| Crystal | Space group | Case | Method | Result |
|---|---|---|---|---|
| hexagonal ZnSnS2 | P-6m2 | - | HSE06@PBE | theoretical VBM–CBM gap 1.3 eV |
| wurtzite BeTe | - | (0001)-plane biaxial strain: -2.4% | DFT (PBE) | static k value 8 |
| trigonal GeSi7C7Sn | P3m1 | - | GFN1-xTB (tight binding) | average volume per atom 13 Å³/atom |
| orthorhombic W2MoSi6 | C222 | (001)-plane biaxial strain: +1.6% | PET-MAD-S 1.6 (machine-learned potential) | average volume per atom 14 Å³/atom |
| trigonal TaTi3Se8 | P-3m1 | (0001)-plane biaxial strain: +3.6% | DFT (PBE) | density of states N(E) averaged over approximately E_F ± 0.4 eV 0.400 states/eV per atom |
| MoSe2 | - | sheet, using the MoS2 cell parameters | r2SCAN meta-GGA | EA 3.8 eV |
| BiTeI | - | sheet, in-plane strain: -1%, biaxial | DFT (PBEsol) | nearest-neighbor distance averaged over all atoms 3.088 Å; thickness excluding van der Waals radii 3.805 Å; shortest Te nearest-neighbour distance 3.018 Å; distance from Te to its farthest first-shell neighbor 3.018 Å |
| elpasolite Cs2LiLaCl6 | - | using the Cs2LiYCl6 cell parameters | DFT (PBE) | nearest-neighbor distance averaged over all atoms 2.814 Å; mean distance d_avg of the 6 nearest atoms from the La site 2.755 Å |